Computed values

Within GGA-PBEsol, Bi4Ge5BO17F (P1, #1) is found to have a magnetic moment per atom of 0.00 μ_B/atom.
Within HSE06, Na2CdSiS4 (I-42m, #121) is found to have a magnetic moment per atom of 0.00 μ_B/atom.
Within HSE06+D3, Bi2CuB2O7 (P-42_1m, #113) (remark: the magnetic order is undecided) is found to have a magnetic moment per atom of 0.08 μ_B/atom.
Within r²SCAN, Pd2PtAl6 (P1, #1) is found to have a magnetic moment per atom of 0.00 μ_B/atom.
Within r²SCAN+rVV10, SrLaMnAlO6 (F-43m, #216) is found to have a magnetic moment per atom of 0.00 μ_B/atom.
LiNiIn2 (Fm-3m, #225) was studied in r²SCAN+rVV10, where its magnetic moment per atom equals 0.00 μ_B/atom.
Within r²SCAN, Ni12Si3As (Im-3m, #229) is found to have a magnetic moment per atom of 0.00 μ_B/atom.
BiRu3O9 (R-3, #148) was studied in r²SCAN+rVV10, where its magnetic moment per atom equals 0.00 μ_B/atom.
Zr2GeSeS4 (R3m) was studied in r²SCAN, where its magnetic moment per atom equals 0.00 μ_B/atom.
Within r²SCAN+rVV10, MgGa2Sb2Te (Imm2, #44) is found to have a magnetic moment per atom of 0.00 μ_B/atom.
Within r²SCAN+U, Ce8Pt2ZrO20 (C2/m, #12) is found to have a magnetic moment per atom of 0.00 μ_B/atom.
Y4Sc2O9 (C2/m, #12) was studied in r²SCAN, where its magnetic moment per atom equals 0.00 μ_B/atom.
Within r²SCAN, CsTa2WTeSe3S2 (Pmm2, #25) is found to have a magnetic moment per atom of 0.00 μ_B/atom.
delafossite YCuO2 (R-3m, #166) was studied in optB86b-vdW, where its magnetic moment per atom equals 0.00 μ_B/atom.
Within r²SCAN+rVV10, CoCd3 (I4/mmm, #139) is found to have a magnetic moment per atom of 0.00 μ_B/atom.
Within r²SCAN+rVV10, CsHf2Zr2N5 (P6_3/mmc, #194) is found to have a magnetic moment per atom of 0.00 μ_B/atom.
Rh2Hf3O9 (C2/c) was studied in r²SCAN, where its magnetic moment per atom equals 0.00 μ_B/atom.
LiAgHgGeSe4 (I-4, #82) was studied in r²SCAN+rVV10, where its magnetic moment per atom equals 0.00 μ_B/atom.
ordered Hf0.5Zr0.5F4 (C2, #5) was studied in r²SCAN, where its magnetic moment per atom equals 0.00 μ_B/atom.
CaAcMgPI4 (P3m1, #156) was studied in r²SCAN, where its magnetic moment per atom equals 0.00 μ_B/atom.
Hf8O15 (P1, #1) was studied in r²SCAN, where its magnetic moment per atom equals 0.00 μ_B/atom.
Within r²SCAN, Ta2RuAu (P4/nmm) is found to have a magnetic moment per atom of 0.00 μ_B/atom.
Within r²SCAN, AlTaO4 (C2/m, #12) is found to have a magnetic moment per atom of 0.00 μ_B/atom.
Within r²SCAN, CuF3 (R-3c, #167) is found to have a magnetic moment per atom of 0.00 μ_B/atom.